formula  symmetry  system  method  remark  result
SnAu6Ge  Pmm2, #25  -2.4% (001) biaxial strain  PET-MAD-S 1.6 (machine-learned potential)  doubtful: it relaxed to a cell whose proportions differ from the given one's by over 8%  elastic strain energy 6.226 meV/atom; average of the two in-plane principal stresses (tension taken as positive) -2.506 GPa
scheelite ReNaO4  -  -  DFT-PBE  doubtful  average nearest-neighbor distance 1.877 Å
Ga3PAs2  P3m1  -3% uniaxial strain along [1-100], other dimensions held  optB88-vdW  doubtful  average electron effective mass 0.29 m_0
SnCO4  I-4, #82  +2.4% biaxial strain in (001), no Poisson relaxation  PET-OMAD-S (machine-learned potential)  -  elastic strain energy 3.981 meV/atom; average of the two in-plane principal stresses (tension taken as positive) 2.107 GPa
ZrTaGe2  R-3m  -  PET-OMat-S (machine-learned potential)  -  second-order elastic constant C44 96.16 GPa; Poisson's ratio from the Hill-averaged bulk and shear moduli 0.350; longitudinal sound speed in the polycrystalline material 4.539 km s⁻¹; speed of sound (shear waves, polycrystal) 2.180 km s⁻¹; Debye temperature from elastic constants 272.0 K
Ti3HfO8  Pmmm, #47  -  vdW-DF-C09  -  calculated Eg 1.8 eV
AlGa5N6  Cm, #8  +2.4% biaxial strain in (001), no Poisson relaxation  DFT-PBE  -  average electron effective mass 0.16 m_0
WSeO6  P4/mmm, #123  -  DFT-PBE  -  DOS within ~0.2 eV of EF 0.521 states/eV per atom